Formula & System & Functional & Remark & Result \\
\hline
bare RuAl(110) & Al atom (in CH3AlCl; bonded to C and Cl, and to 2 Ru of the surface) of reacted AlMeCl2 (split into CH3AlCl (on Ru) and Cl (on Al and Ru)), coverage 1.00 per nm² & r2SCAN+rVV10 & other products may be lower & bonded Al–C distance 1.95 Å; bonded Al–Cl distance 2.26 Å; minimum Al–Ru bond distance to the substrate 2.44 Å; distance from Al to the farthest surface Ru atom bonded to it 2.65 Å; height above the topmost non-hydrogen atom of the adsorbate-free surface 2.1 Å \\
bare Si(100), with buckled dimers (p(2×2)) & Al atom (bonded to 2 C and Cl, and to Si of the surface) of intact adsorbed AlMe2Cl, coverage 0.85 per nm² & r2SCAN+rVV10 & partly dissociated, with a bond stretched by over 18%; at best metastable, as a reacted form is lower & bonded Al–C distance 1.95 Å; bonded Al–Cl distance 2.51 Å; Al–Si bond length to the surface 2.50 Å; height above the topmost non-hydrogen atom of the adsorbate-free surface 2.3 Å \\
clean Si-Co-Si trilayer-terminated CoSi$_2$(111) & Al atom (in CH3Al; bonded to C, and to 3 Si and 3 Co of the surface) of reacted AlHMe2 (split into CH3Al (on Co and Si), H (on Co and Si) and CH3 (on Si)), coverage 0.91 per nm² & r2SCAN+rVV10 & other products may be lower & bonded Al–C distance 1.95 Å; minimum Al–Si bond distance to the substrate 2.52 Å; distance from Al to the farthest surface Si atom bonded to it 2.58 Å; minimum Al–Co bond distance to the substrate 2.70 Å; distance from Al to the farthest surface Co atom bonded to it 2.72 Å; height above the topmost non-hydrogen atom of the adsorbate-free surface 1.2 Å \\